Computed values

Task: estimate the rev-vdW-DF2 result for intermetallic MoPd3(100) in I4/mmm (7.7 Å thin film) (remark: doubtful: it includes the strain energy of another functional's geometry).
Answer: surface energy γ 2.37 J m-2

Task: estimate the DFT (LDA) result for the (11-20) facet of magnesium oxide (MgO) in P63mc (6.5 Å thin film) (remark: doubtful: it includes the strain energy of another functional's geometry).
Answer: surface energy γ 1.56 J m-2
As measured, MgO (Fm-3m) has a mean surface energy of 1.15 J/m² (surface enthalpy, heat of solution).

Q: What does optB88-vdW give for the (110) surface of RuRh4Al5 in P4/mmm (8.4 Å film) (remark: doubtful: it includes the strain energy of another functional's geometry)?
A: The surface energy γ is 2.10 J m-2.

Task: estimate the PET-OMat-S (machine-learned potential) result for intermetallic Fe2Co(11-20) in P-6m2 (4.9 Å thin film) (remark: doubtful).
Answer: surface energy γ 2.38 J m-2

Task: estimate the hybrid DFT (HSE06) result for intermetallic CoPtCu(100) in I4mm (5.3 Å thin film) (remark: doubtful: it includes the strain energy of another functional's geometry).
Answer: surface energy γ 1.74 J m-2

Task: estimate the DFT-PBEsol result for the (010) facet of magnesium beryllium selenide MgBe2Se3 in Cc (17.3 Å thin film).
Answer: surface energy γ 0.53 J m-2

Task: estimate the DFT (r2SCAN) result for the (110) facet of cesium potassium indium chloride Cs2KInCl6 in Fm-3m (11.5 Å thin film).
Answer: surface energy γ 0.20 J m-2

Task: estimate the DFT (r2SCAN) result for intermetallic Zr6PdIn(100) in I4/mmm (6.6 Å thin film).
Answer: surface energy γ 1.63 J m-2

Task: estimate the EAM (force field) result for intermetallic PtAu3(100) in I4/mmm (10.3 Å thin film).
Answer: surface energy γ 0.67 J m-2

Task: estimate the HSE12s result for intermetallic Au2Sn(101) in I4/mmm (13.6 Å thin film) (remark: doubtful: it includes the strain energy of another functional's geometry).
Answer: surface energy γ 0.67 J m-2

Task: estimate the DFT-PBEsol result for the (11-20) surface of Y2Cu2GeSn in P3m1 (6.5 Å film).
Answer: surface energy γ 1.50 J m-2

Task: estimate the DFT (LDA) result for Al3 As1 Ga1 Sb3(11-20) in P3m1 (4.3 Å thin film) (remark: doubtful: it includes the strain energy of another functional's geometry).
Answer: surface energy γ 0.55 J m-2

Task: estimate the HSEsol result for the (110) facet of lanthanum monoxide (LaO) in I-43m (10.5 Å thin film) (remark: doubtful: it includes the strain energy of another functional's geometry).
Answer: surface energy γ 0.76 J m-2

Task: estimate the rVV10 result for As1 Ca1 N1 Ni1(100) in P4/nmm (5.5 Å thin film) (remark: doubtful: it includes the strain energy of another functional's geometry).
Answer: surface energy γ 1.21 J m-2

Q: What does DFT-PBEsol give for the (100) surface of Ag2Al in C2/c (7.1 Å film)?
A: The surface energy γ is 1.23 J m-2.

Task: estimate the DFT-PBEsol result for the (110) facet of gold tin antimonide AuSn4Sb3 in Pmn21 (12.0 Å thin film).
Answer: surface energy γ 0.39 J m-2